Calculated properties

| Formula | Symmetry | System | Theory | Remark | Result |
|---|---|---|---|---|---|
| pair of neutral Te and Pt atoms in vacuum | - | lowest electronic state found, head-on collision, by centre-of-mass energy | scalar-relativistic PBE0 | not checked against measurements; lacks spin-orbit coupling, which matters here | minimum interatomic separation R_min in a collision at 1 eV 1.892 Å; minimum interatomic separation R_min in a collision at 3 eV 1.834 Å; minimum interatomic separation R_min in a collision at 10 eV 1.699 Å; minimum interatomic separation R_min in a collision at 30 eV 1.514 Å; minimum interatomic separation R_min in a collision at 100 eV 1.266 Å |
| SrRh2As2 | I4/mmm | r2SCAN structure | DFT (r2SCAN) | - | Sharvin conductance per unit area through the (001) plane 0.445 ×10¹⁵ S/m²; Sharvin conductance per unit area through the (100) plane 0.498 ×10¹⁵ S/m²; Sharvin conductance per unit area through the (110) plane 0.528 ×10¹⁵ S/m²; Sharvin conductance per unit area through the (101) plane 0.504 ×10¹⁵ S/m²; Sharvin conductance per unit area through the (111) plane 0.530 ×10¹⁵ S/m² |
| amorphous In-Ga-Zn-O (In:Ga:Zn = 2:1:2) | - | O atom (bonded to 3 In and 1 Zn at 2.11 to 2.22 Å), defect-free, quenched sample 3 | LAK on r²SCAN geometries | such values missed their lab check; a learned potential made the glass | ¹⁷O quadrupolar coupling constant C_Q 3.10 MHz |
| amorphous In-Ga-Zn-O (In:Ga:Zn = 1:1:2) | - | O atom (neighbours Ga at 1.86 Å (which has 4 O), Zn at 1.99 Å (4 O), In at 2.17 Å (4 O), Zn at 2.21 Å (5 O); 3.74 Å from the defect) at an O vacancy (charge 0; the missing O was bonded to 2 In and 2 Zn; nearest metals Zn at 1.7 Å, In at 1.8 Å, In at 2.5 Å, Zn at 2.6 Å and Zn at 3.5 Å) | LAK on r²SCAN geometries | such values missed their lab check; a learned potential made the glass | ¹⁷O quadrupolar coupling constant C_Q 3.62 MHz; EFG asymmetry parameter η 0.59 |
| 3C-silicon carbide | F-43m | N(C), charge +1, no free-carrier scattering | HSE06 (partly with r²SCAN force constants) + T-matrix and Boltzmann transport | the same calculation in r2SCAN missed its lab check on dopants that give free carriers; the defect's scattering is probably a little low; the change in the bonds probably reaches beyond the atoms calculated | lattice thermal conductivity at 300 K for a defect concentration of 1 × 10¹⁷ cm⁻³ 541 W/(m·K); lattice component of the thermal conductivity at 300 K with 1 × 10¹⁸ defects per cm³ 541 W/(m·K); phonon contribution to the thermal conductivity at 300 K with 1 × 10¹⁹ defects per cm³ 539 W/(m·K); lattice thermal conductivity at 300 K for a defect concentration of 1 × 10²⁰ cm⁻³ 519 W/(m·K); lattice thermal conductivity κ_L (300 K, 1e21 defects/cm³) 418 W/(m·K) |
| SiH3OC(CH3)(CHC(CH3)(O))_ads → acac_ads + SiH3_ads on IrSi(011) (Si termination, b < a < c) | - | acac: acetylacetonate | harmonic transition-state theory on optB88-vdW//rev-vdW-DF2 | the same calculation in rev-vdW-DF2 missed its lab check on barriers; the path may rise further; it probably has a faster way to split; only an estimate, as no saddle converged; further bonds break past the saddle | 300 °C reverse rate constant per site at unit coverages, log10(k/s⁻¹) -3.4; log10 of the reactive uptake coefficient per gas-surface collision at T = 300 °C 0.0 |
| gas-phase dissociation Y(vinyl)Cl2 → Y(vinyl)Cl + Cl | - | - | B2GP-PLYP-D3(BJ)//ωB97X-D3(BJ) | not checked against measurements | bond dissociation energy at 0 K 5.35 eV |
| Nb3 supported on H-capped Si(111), with a single H atom per top-layer Si atom | - | lowest form found, including any reaction with the surface | r²SCAN+rVV10 | it reacts with the surface, and a lower structure may well be missing | min. d(Nb–Nb), intracluster 2.46 Å; closest contact with a surface H atom 1.97 Å; total Bader charge of the cluster 2.89 e; sum of the Hirshfeld spin moments of the cluster atoms 0.0 Bohr magnetons; E_adh (vs. isolated cluster at its as-adsorbed geometry, positive if bound) 8.59 eV |
| amorphous In-Ga-Zn oxide (In:Ga:Zn = 1:3:2) | - | O atom (bonded to 2 Ga; to 3 Ga without the defect; 2.14 Å from the defect) at interstitial H (charge +1; as a hydroxyl; nearest metals Ga at 2.5 Å, Zn at 2.7 Å, In at 2.8 Å, Ga at 3.4 Å and Ga at 3.4 Å) | DFT (r2SCAN) | such values missed their lab check; a learned potential made the glass; the sign means little, as η is near 1 | ¹⁷O quadrupolar coupling constant C_Q -6.12 MHz; EFG asymmetry parameter η 0.99 |
| ligand-exchange equilibrium [Si(OH)4] + C2H6O2 ⇌ [Si(C2H5O2)(OH)3] + H2O in water | - | ligand, in any protonation state: ethylene glycol | PBE0-D3(BJ)/SMD//B3LYP-D4 with 12 explicit outer waters | not checked against measurements, and ωB97M-V/SMD's mean absolute error on binding constants is 1.8 log units | decimal logarithm of the equilibrium constant K at 25 °C -1.9 |
| SiH2Cl2 adsorbed at a hydroxylated β-Ga2O3(010) surface with 5.8 singly coordinated and 5.8 bridging OH per nm² | - | coverage 0.73 per nm², intact | r²SCAN+rVV10 | at best metastable, as a reacted form is lower in r2SCAN+rVV10; a bond of the surface opens | minimum Cl-Ga distance between adsorbate Cl and surface Ga 2.44 Å; minimum Si-O distance between adsorbate Si and surface O 1.77 Å; min. d(H···Cl), H-bond with surface O-H as the donor 2.13 Å; largest Δd(Si-Cl) on adsorption 0.292 Å; largest Δd(Si-H) on adsorption 0.100 Å |
| bare (0001) surface of β-Si3N4 | - | reaction Hf(NEtMe)4 → Hf(NEtMe)3* + NEtMe* (dissociative adsorption), 1.50 nm² cell | r²SCAN+rVV10 | not checked against measurements; other bonds change too | reaction energy from separated reactants to product -5.98 eV |
| Zr6PtSb2 | P-62m | r2SCAN structure | DFT (PBEsol) | - | Sharvin conductance per unit area through the (0001) plane 0.718 ×10¹⁵ S/m²; Sharvin conductance per unit area through the (10-10) plane 0.225 ×10¹⁵ S/m²; Sharvin conductance per unit area through the (11-20) plane 0.227 ×10¹⁵ S/m²; Sharvin conductance per unit area through the (10-11) plane 0.640 ×10¹⁵ S/m² |
| amorphous In-Zn-O with In:Zn = 1:5 | - | In atom (neighbours O at 2.09, 2.09, 2.10, 2.19 and 2.51 Å; nearest metal Zn at 3.16 Å; 4.92 Å from the defect) at an O vacancy (charge +1; the missing O was bonded to 2 In and 2 Zn; nearest metals In at 2.0 Å, Zn at 2.1 Å, In at 2.5 Å, Zn at 2.6 Å and Zn at 3.4 Å) | LAK on r²SCAN geometries | not checked against measurements; a learned potential made the glass; it may ionize in a larger cell; the isotropic part lacks core polarization; this form is never the stable one in HSE06 | a_iso(¹¹⁵In) 71.8 MHz; smallest-magnitude eigenvalue of the In-115 hyperfine matrix 70.8 MHz; intermediate-magnitude principal value of the ¹¹⁵In hyperfine tensor 70.8 MHz; A_max(¹¹⁵In) (hyperfine principal value of largest magnitude) 73.8 MHz |
| Ge on S's site in free-standing monolayer 2H-WS2 | - | - | r²SCAN+rVV10 | such values missed their lab check | (+/0) charge transition level above the VBM -0.09 eV; (+/0) charge transition level below the CBM 2.07 eV; vacuum-referenced (+1/0) charge transition level -6.05 eV; (0/-) charge transition level above the VBM 1.12 eV; (0/-) charge transition level below the CBM 0.86 eV; vacuum-referenced (0/-1) charge transition level -4.84 eV |
| near-interface Ge dangling bond (back bonds: 2 Ge, 1 O) in GeO2 on Ge(001) | - | 0.9 Å into the Ge from interface 1, total charge 0, reaction: Ge• + H2O → Ge-OH + H | r²SCAN+rVV10 | one path at one site in one model; the released atom ends up bonded, not free; an end point may not be fully relaxed; the path dips below its start; not checked against measurements | energy of the reaction-path starting point relative to the neutral dangling bond and H2O at infinite separation -0.21 eV |
| alpha-quartz SiO2 | P3221 | Ga on Si's site, net spin 1 μB at charge 0 and 0 μB at charge -1 | hybrid DFT (HSE06) | such energies were too low in their lab check | vertical emission energy for recombination of a conduction band electron with the defect in charge state 0 4.81 eV; vertical optical ionization energy, electron to the conduction band, initial charge state -1 7.31 eV; vertical emission energy for recombination of a valence band hole with the defect in charge state -1 0.52 eV; vertical photoionization energy for hole emission from charge state 0 3.01 eV |
| amorphous Ga-Zn-O with Ga:Zn = 5:1 | - | Ga atom (bonded to 4 O; 3.80 Å from the defect) at an O vacancy holding one H (charge -1; as H on metal; the missing O was bonded to 3 Ga; nearest metals Ga at 1.6 Å, Ga at 1.8 Å, Ga at 2.1 Å, Ga at 3.4 Å and Ga at 3.4 Å) | DFT (r2SCAN) | such values missed their lab check; a learned potential made the glass; metals trap two of the electrons, and in HSE06 such forms are almost never as stable as charge +1 | quadrupole interaction constant C_Q of the ⁷¹Ga nucleus -19.4 MHz; EFG asymmetry parameter η 0.31 |
| pair of neutral Sr and Lu atoms in vacuum | - | lowest electronic state found, spin-unrestricted | scalar-relativistic r²SCAN | - | difference between the numbers of majority- and minority-spin electrons at 2.4 Å 3; difference between the numbers of majority- and minority-spin electrons at 2.6 Å 3; difference between the numbers of majority- and minority-spin electrons at 2.8 Å 3; difference between the numbers of majority- and minority-spin electrons at 3 Å 3 |
| cubic yttria | Ia-3 | (Al(Y)–Si(Y)) defect complex, charge -1, C1 symmetry, local vibrational mode: the highest of 5 found about its light atoms | PBEsol at r²SCAN's lattice | its lab check passed, but had no case like this; the structure may be metastable in r2SCAN | harmonic wavenumber 676 cm^-1 |
| N on O's site in amorphous In-Ga-Zn oxide (In:Ga:Zn = 3:1:2) | - | at an O site originally bonded to Ga at 1.88 Å, Zn at 2.01 Å, In at 2.10 Å, In at 2.16 Å | HISS | a learned potential made the glass; not checked against measurements, and a related check on crystals missed; one site in one model; may include the glass's own relaxation | (+/-) charge transition level below the CBM 0.72 eV; (+/-) charge transition level above the VBM 2.34 eV |
| hydroxylated α-Al2O3(0001), with 15.3 bridging OH per nm² | - | reaction O-H* + O-SiHCl2* → (O)2SiHCl* + HCl (later ligand exchange; following O-H* + SiHCl3 → O-SiHCl2* + HCl; the grafted Si is bonded to one O of the surface), 1.37 nm² cell | ωB97M-V//r²SCAN+rVV10 | not checked against measurements | net reaction energy to the desorbed, separated products 0.59 eV; pre-desorption reaction energy (to adsorbed products) 0.29 eV; desorption energy of the gas-phase product 0.30 eV |
| freestanding ZrO2 membrane with (100) faces and 6 cation layers, derived from the monoclinic P21/c polymorph | - | with 2 × (O added as a peroxide) on each face per 28 Å² cell | one-shot HSE06 on r²SCAN+rVV10 orbitals and geometries | not checked against measurements; the k-mesh can miss a band edge | mean electron affinity χ of the two faces, referenced to the bulk conduction band minimum 4.54 eV |
| one V atom on free-standing 1H-MoS2 single layer with one column of S (upper and lower) substituted by O | - | - | HSE06+rVV10 on r²SCAN+rVV10 geometries | the same calculation in r2SCAN+rVV10 missed its lab check; a lower state that displaces an atom of the sheet isn't counted | binding energy at the most stable site, relative to the free atom (positive = bound) 2.48 eV; ΔE at the most stable site, relative to an adatom on the defect-free sheet -0.47 eV |